Simulation summary

| compound | symmetry | system | functional | remark | result |
|---|---|---|---|---|---|
| NaCl-type LaP | - | +1.5% biaxial strain in the (001) plane | PET-OMAD-S (machine-learned potential) | without LO-TO splitting | highest zone-center phonon 168 cm⁻¹ |
| ordered Ge0.75Si0.25 | P3m1, no. 156 | - | LAK | - | calculated band gap 0.53 eV |